Simulation summary

[PBEsol] Ta2NbC3 in Immm, orthorhombic: volume = 10.9 Å3/atom
[HSEsol] Mg3Zn3Se5O in R3, rhombohedral, neutral Zn vacancy (site 1 of 3), 24 atoms/cell (remark: doubtful: the moment doesn't fit the electron count, so bands are partly filled on this k-mesh): computed largest energy gap near the Fermi level = 1.662 eV, computed occupied-unoccupied gap = 0.000 eV, net spin magnetic moment per cell = 0.989 μB, largest local spin magnetic moment μ_spin = 0.392 μB
[PBE] γ-TiAl in P4/mmm, tetragonal, (110)-oriented surface, 10.0 Å thick film: nearest-neighbor distance averaged over all atoms = 2.795 angstrom, z_max − z_min of the slab's atomic positions = 7.941 angstrom, shortest interatomic distance d_min = 2.783 angstrom
[r2SCAN] WTaS3Se in Pm, monoclinic (remark: doubtful: it includes the strain energy of another functional's geometry): formation energy per atom = -0.95 eV per atom
[PBEsol] ScIn2GaO6 in R3: lattice constant a = 5.334 angstrom, lattice constant c = 14.14 angstrom
[PBE+D3(BJ)] NbSnSeS3 in Pm, monoclinic, 2D form, 2 layers thick: cleavage energy = 0.42 J/m^2
[PBEsol] Sn2PbHgSeTe3 in Amm2, orthorhombic: volume = 30.3 Å3/atom
[r2SCAN] TaNbVN3 in P3m1, trigonal, substitutional Hf on the Ta site, substitution level 1/4 (remark: doubtful): density of states N(E) averaged over approximately E_F ± 0.4 eV = 0.212 states/eV per atom
[r2SCAN+D3(BJ)] Li2VO2F in C2/m, monoclinic, (110)-oriented surface, 7.9 Å thick film: surface energy per unit area = 1.49 J/m^2
[PBE] pyrophanite (MnTiO3) in R-3, rhombohedral, substitutional vanadium on the Ti site, substitution level 1/8: lattice constant a = 5.130 angstrom, lattice constant c = 14.31 angstrom, ⟨d⟩ from the doped site to its 6 NNs = 1.983 angstrom, relative change in volume per atom = -0.591 %
[r2SCAN] dhcp Co in P63/mmc: magnetic moment per atom = 1.77 μB/atom; vs experiment: Co (phase not stated): saturation moment per atom = 1.72 μB (saturation moment)
[HSE06@PBE] Ga2AlPAs2 in P3m1, (11-20) surface, 4.0 Å film: ionization energy = 5.88 eV